Compound & Symmetry & Case & Method & Net spin on all the C atoms [electrons] & Net spin on all the Rh atoms [electrons] & Net spin on all the Si atoms [electrons] \\
\hline
4H-silicon carbide & P6$_3$mc & interstitial Rh (Rh$_{\mathrm{i}}$), 4H stacking, Q = 0, electron spin 1/2, roughly C1 defect geometry & DD-PBE0 on HSE06 geometries & 0.62 & 0.25 & 0.13 \\